First-principles data

| Compound | Symmetry | experiment | Method | Remark | E_form [eV/atom] |
|---|---|---|---|---|---|
| tetragonal SmSF | P4/nmm | - | SevenNet-0 (machine-learned potential) | - | -3.00 |
| Cs2CdGeS4 | I-4 | - | r²SCAN | - | -1.02 |
| monoclinic YLa₅C₃Se₃ | Cm | - | PET-OMat-S (machine-learned potential) | - | -1.05 |
| tetragonal NiYB₄ | I4/mmm | - | LDA | doubtful: it includes the strain energy of another functional's geometry | -0.62 |
| monoclinic Cu₂Au₄Ag₄Mn | Cm | - | r²SCAN | - | -0.06 |
| orthorhombic La₂S₃ | Fddd | La2S3 (phase not stated): formation enthalpy -289 kcal/mol (298 K) | r²SCAN | - | -2.43 |
| monoclinic Ge₂Si | P2₁ | - | MACE-MPA-0 (machine-learned potential) | - | 0.20 |
| Co2IrCu3Al3 | Fmm2 | - | PET-OMat-S (machine-learned potential) | - | -0.28 |